Calculations on the (11-20) surface of ZrCrAlC [P-6m2] (4.6 Å film) with BLYP yield an average DOS within approximately ±0.2 eV of the Fermi level of 0.547 states/eV per atom and a maximum spin magnetic moment on a single atom of 0.002 μB.

With DFT-PBEsol, we obtain for a (001) surface slab of CuNi (~12 Å thick) an average DOS within approximately ±0.2 eV of the Fermi level of 1.347 states/eV per atom, a spin polarization around the Fermi energy of -59.03 % and a maximum spin magnetic moment on a single atom of 0.430 μB.

Calculations on a (1 0 0)-oriented surface of AgAuPdSc [No. 119] (6.0 Å slab) with DFT-r2SCAN yield an average DOS within approximately ±0.2 eV of the Fermi level of 0.791 states/eV per atom.

With rMS-RPBEl, we obtain for the (10-10) surface of In2Se [P-3m1] (10.5 Å film) an average DOS within approximately ±0.2 eV of the Fermi level of 0.206 states/eV per atom.